First-principles data

## Fe11Ge5 (Pm-3m), neutral Va_Ge (site 1 of 3), 32-atom host supercell
PBEsol+DMFT results
maximum long-time d-shell magnetic moment in the paramagnetic phase: 2.460 μB
maximum instantaneous local moment of a d shell: 2.688 μB

## SnS2 (R-3m)
MVS results
computed maximum gap around the Fermi energy: 2.119 eV
computed energy of the lowest unoccupied state relative to the highest occupied state: 2.119 eV
measured: SnS2 (CdI2 type, berndtite, P-3m1): band gap 2.2 eV

## KSrSb (P63/mmc)
DFT-PBEsol results
Debye temperature from elastic constants: 212.9 K

## δ-Al3Ni2 (P-3m1)
DFT (LDA) results
density of electronic states g(E) within roughly 0.4 eV on either side of the Fermi level: 0.276 states/eV per atom

## half-Heusler TiPtGe (F-43m), Ni substituting for Ti, 1 in 8
DFT-r2SCAN results
unit-cell parameter a: 5.940 Å
average distance from the dopant site to its 4 nearest neighbors: 2.562 Å
ΔV_atom/V_atom: -0.489 %

## YbMn2Ge2 (I4/mmm), (100) facet, 7.8 Å thick
HISS results
magnetic moment: 1.56 Bohr magnetons per atom

## B7N5P2 (R3m), Si substituting for B (site 5 of 7), 3.57% Si
HSE12s results
density of electronic states g(E) within roughly 0.4 eV on either side of the Fermi level: 0.073 states/eV per atom

## BaMgAu2Al2 (P-3m1), (11-20) facet, 9.0 Å thick
mBEEF results
workfunction: 3.63 eV

## CeMnSi (P4/nmm), neutral Mn_Si, 24-atom host supercell
DFT-HSE06 results
density of electronic states g(E) within roughly 0.4 eV on either side of the Fermi level: 0.720 states/eV per atom

## In5Ga2P5As2 (Imm2), Si_As (next to 4 In), on 1 of 4 sublattice sites
DFT-HSE06 results
remark: doubtful: the cell isn't fully relaxed
computed maximum gap around the Fermi energy: 0.792 eV
computed energy of the lowest unoccupied state relative to the highest occupied state: 0.000 eV

## In3Ga2Al2As7 (P1), neutral In_Ga (site 2 of 2), 28-atom host supercell
DFT-HSE06 results
computed maximum gap around the Fermi energy: 1.237 eV
computed energy of the lowest unoccupied state relative to the highest occupied state: 1.237 eV

## ZrGeO4 (P21/c)
DFT-HSE06 results
computed lowest direct band-gap energy E_dir: 4.317 eV